Crystal; Symmetry; Method; Result
AuSc₃Zn₂; P3̄m1, trigonal; DFT (r2SCAN); bulk modulus 93 GPa
K₂NpO₆Ta; Fm3̄m, cubic; DFT (r2SCAN); "energy above hull 33 meV/atom; cohesive energy 6.04 eV/atom; density 6.94 g/cm³; formation energy with spin-orbit coupling -2.952 eV/atom"
C₁₀H₁₆Cl₂N₄O₈; P1̄, triclinic; r²SCAN+rVV10; "elastic constant (C11) 20.4 GPa; elastic constant (C12) 17.2 GPa; elastic constant (C13) 17.0 GPa; elastic constant (C22) 29.1 GPa; elastic constant (C23) 10.8 GPa; elastic constant (C33) 41.7 GPa"
Bi₅ClSr₈; I4̄, tetragonal; r²SCAN+rVV10; "electrons per atom (filled shells, Bi 6s) 1.8; band centre from the valence band top (filled shells, Bi 6s) -9.93 eV; electrons per atom (filled shells, Bi 6p) 4.9; band centre from the valence band top (filled shells, Bi 6p) -1.37 eV; electrons per atom (filled shells, Cl 3p) 5.8; band centre from the valence band top (filled shells, Cl 3p) -5.37 eV"
Au₄MgSc; C2/m, monoclinic; DFT (r2SCAN); "plasma frequency 5.55 eV; rms Fermi velocity 7.25 ×10⁵ m/s; resistivity times mean free path 12.1 ×10⁻¹⁶ Ω m²; lowest plasma frequency 5.23 eV; highest plasma frequency 5.88 eV; resistivity times mean free path along best axis 10.7 ×10⁻¹⁶ Ω m²"
isoferroplatinum (FePt₃); -; DFT (r2SCAN); "reflectance (450 nm) 70 %; reflectance (550 nm) 70 %; reflectance (633 nm) 73 %; reflectance (650 nm) 73 %"
Au₄Y₅Zn; P4/mmm, tetragonal; DFT (r2SCAN); "nearest neighbours (Y–Au) 3.08 Å; nearest neighbours (Y–Zn) 3.09 Å"
Mn₂Si₂Sr; I4/mmm, tetragonal; DFT (r2SCAN); "quadrupole coupling size (Mn) 8.15 MHz; highest NQR line (Mn) 2.45 MHz; field gradient Vzz (Si) 3.67 ×10²¹ V/m²; field gradient's asymmetry (Si) 0.00"
BaAuSn2; Cmcm; DFT (r2SCAN); "interband ε2 (0.5 eV) 11; interband ε2 (0.75 eV) 22; interband ε2 (1 eV) 26; interband ε2 (1.25 eV) 21; interband ε2 (1.5 eV) 17; interband ε2 (2 eV) 18"
AlS₆Ti₃; P1̄, triclinic; DFT (r2SCAN); "mean Bader charge (Al) 2.37 e; mean Bader charge (Ti) 1.71 e; mean Bader charge (S) -1.25 e"
AuLa₂Mg₄Ni; Amm2, orthorhombic; DFT (r2SCAN); "reflectance (450 nm) 61 %; reflectance (550 nm) 64 %; reflectance (633 nm) 63 %; reflectance (650 nm) 63 %"
MgMnS₄Zn₂; I4̄2m, tetragonal; DFT (r2SCAN); "bulk over shear modulus 2.69; longitudinal sound speed 5.54 km/s; transverse sound speed 2.76 km/s; mean sound speed 3.10 km/s; Debye temperature 335 K; minimum lattice thermal conductivity 0.81 W/(m K)"
Ag3Mg2F7; I4/mmm; r²SCAN shifted to the HSE06 gap; "refractive index at long wavelengths 1.61; electronic permittivity 2.58; refractive index at 589 nm 1.62; birefringence at long wavelengths 0.015; birefringence at 589 nm 0.018; Abbe number 49"
Ba₂Mo₁₅Se₁₉; R3̄c, rhombohedral; DFT (r2SCAN); "field gradient Vzz (Ba) 1.51 ×10²¹ V/m²; field gradient's asymmetry (Ba) 0.00; quadrupole coupling size (Ba) 8.64 MHz; highest NQR line (Ba) 4.32 MHz"
BaPd2F6; I4/mmm; DFT (r2SCAN); "mean Bader charge (Ba) 1.76 e; mean Bader charge (Pd) 1.26 e; mean Bader charge (F) -0.71 e"
Yb2Ru2O7; Fd-3m; DFT (r2SCAN); states at Fermi level with spin-orbit coupling 0.80 per eV per atom
KBC4N4; I41/a; DFT (r2SCAN); electron mass (in the ab plane) 14 m_e
CrLa₂O₇Sb; Imma, orthorhombic; hybrid DFT (HSE06); "calculated least direct gap 3.71 eV; calculated band gap with spin-orbit coupling 3.20 eV"
Ta3V8Mo; P3m1; DFT (r2SCAN); "interband ε2 (0.5 eV) 60; interband ε2 (0.75 eV) 50; interband ε2 (1 eV) 49; interband ε2 (1.25 eV) 45; interband ε2 (1.5 eV) 43; interband ε2 (2 eV) 38"
NTaTi; Pnma, orthorhombic; DFT (r2SCAN); "states at the Fermi level per eV per atom of its element (Ti 3d) 0.40; states at the Fermi level per eV per atom of its element (Ta 5d) 0.35; states at the Fermi level per eV per atom of its element (N 2p) 0.054"
Al₈La₃Sc; P3m1, trigonal; DFT (r2SCAN); "mean Bader basin volume (La) 23.3 Å³; mean Bader basin volume (Sc) 14.0 Å³; mean Bader basin volume (Al) 21.7 Å³"
K2Cu2MgSe4; C2/m; DFT (r2SCAN); "interband ε2 (3 eV) 1.0; interband ε2 (5 eV) 4.3"
BiH₂O₆Re; P1, triclinic; DFT (r2SCAN); "hole mass (at 20° from [1−1−1]) 0.95 m_e; hole mass (at 24° from the normal to the ac plane) 2.4 m_e; hole mass (at 19° from a) 4.8 m_e"
AlLa₆Se₅; C2/m, monoclinic; r²SCAN+rVV10; elastic constant (C46) 24.4 GPa